barium aluminum tantalate (Fm-3m); SG4; volume 12.5 Å³ per atom